Bi impurity at the bcc-Mo Σ11(332)[1-10] STGB, segregation site: most open Mo, boundary area per solute atom = 0.93 nm² | r2SCAN meta-GGA (remark: this method missed its lab check) | E_seg vs. substitutional solute in bulk Mo (E_seg < 0: segregation favored) -1.41 eV